Simulation summary

[SevenNet-0 (machine-learned potential)] AuAg2Sn4 in C2/m (remark: doubtful: it relaxed to a cell whose proportions differ from the given one's by over 8%): mean atomic volume = 24.0 Å^3/atom
[DFT-r2SCAN] hexagonal rhodium monoboride, neutral antisite rhodium on the boron sublattice, 32-atom cell: mean radial displacement of the defect's first coordination shell (positive outward) = 0.184 Å, displacement d_max of the most displaced host atom = 0.244 Å
[DFT-PBEsol] Nb3VO10 in P1, no. 1 (remark: doubtful): effective mass of electrons = 2.38 m₀
[MACE-MPA-0 (machine-learned potential)] Ta2Nb3Te4 in Cm, no. 8: mean atomic volume = 21.5 Å^3/atom
[PET-MAD-S 1.6 (machine-learned potential)] LaSe2 in Immm, (100) surface, 4.3 Å film: specific surface energy = 0.56 J m-2
[DFT-HSE06] Au7AgGa2Sb2 in I4/mmm, no. 139, neutral gold vacancy (6-fold site), 24-atom cell, from the pure elements (remark: doubtful: it includes the strain energy of another functional's geometry): formation energy = 0.92 eV
[r2SCAN+SOC] TiWP2 in P-3m1, no. 164, neutral titanium vacancy, 36-atom cell, from the pure elements: formation energy = 3.38 eV
[DFT-HSE06] V2GaC MAX phase, lead dopant on a gallium site, 1 in 8: substitution energy = 1.82 eV